{"formula": "Rb2KAg3Bi2", "sg": "R-3m", "xc": "PBEsol", "formation energy [eV per atom]": -0.21}
{"formula": "Bi1 Lu1 O1 V1", "sg": "Pmma", "xc": "SCAN+rVV10", "magnetic moment [μB per atom]": 0.00}
{"formula": "NbGa", "sg": "Pnma", "xc": "PBEsol", "shear modulus (Hill average) [GPa]": 93.73, "Young's modulus (Hill average) [GPa]": 237.6, "highest zone-centre vibration of the computed cell [cm⁻¹]": 294.7, "Poisson's ratio (Hill average)": 0.268, "longitudinal speed of sound in a polycrystal [km/s]": 5.960, "transverse speed of sound in a polycrystal [km/s]": 3.358}
{"formula": "Br6 K2 Ta1", "sg": "Fm-3m", "xc": "HSE06", "formation energy [eV per atom]": -1.41}
{"formula": "H7 Rb3 Si1", "sg": "P4/mbm", "xc": "r2SCAN", "electron effective mass [electron masses]": 0.68}
{"formula": "C15 TiCo2", "xc": "PET-OMat-S (machine-learned potential)", "shear modulus (Hill average) [GPa]": 93.28, "Young's modulus (Hill average) [GPa]": 236.2, "elastic constant C11 [GPa]": 269.1, "elastic constant C12 [GPa]": 118.3, "elastic constant C44 [GPa]": 107.5, "Poisson's ratio (Hill average)": 0.266}
{"formula": "Fe1 O6 Sb2 Sr1", "sg": "R3", "xc": "HSE12s", "largest spin moment on one atom [μB]": 3.701}
{"formula": "Lu3CuSnSe7", "sg": "P63", "xc": "HSE06", "computed smallest direct gap [eV]": 1.887}
{"formula": "Fe3 Ni5", "sg": "R-3m", "case": "at 5 GPa", "xc": "EAM (force field)", "volume [Å³ per atom]": 10.4}
{"formula": "tetragonal WO3", "sg": "P4/ncc", "case": "uniaxial strain ε = +3.6% along [100]", "xc": "PBEsol", "energy relative to the unstrained cell [meV/atom]": 12.07, "uniaxial stress, positive in tension [GPa]": 7.958}
{"formula": "N", "sg": "P6_3/mmc", "case": "+2% (0001) biaxial strain", "xc": "r2SCAN+D3(BJ)", "electron effective mass [electron masses]": 1.67}
{"formula": "Al4 Au1 Co3", "sg": "P3m1", "xc": "rVV10", "elastic constant C13 [GPa]": 73.93, "elastic constant C33 [GPa]": 225.3, "elastic constant C44 [GPa]": 31.85, "largest spin moment on one atom [μB]": 1.361, "Poisson's ratio (Hill average)": 0.362, "longitudinal speed of sound in a polycrystal [km/s]": 4.902}
{"formula": "Cs1 Na2 Sb1", "sg": "Fm-3m", "xc": "LDA", "hole mass (harmonic mean over directions) [m_e]": 0.200, "shear modulus (Hill average) [GPa]": 11.10, "Young's modulus (Hill average) [GPa]": 28.53, "elastic constant C11 [GPa]": 45.07, "elastic constant C12 [GPa]": 10.57}
{"formula": "Np1 O5 S1", "case": "two-dimensional (2D) nanosheet, strained +1.2% along both in-plane axes", "xc": "PBEsol+U", "largest spin moment on one atom [μB]": 0.783}
{"formula": "Al1 As5 B1 Ga3", "sg": "R3m", "case": "fixed Ga3AlBP5 cell", "xc": "PBEsol", "computed smallest direct gap [eV]": 0.254}
{"formula": "ordered CaCd0.5Zn0.5OS", "sg": "P3m1", "xc": "rVV10", "elastic Debye temperature [K]": 353.9}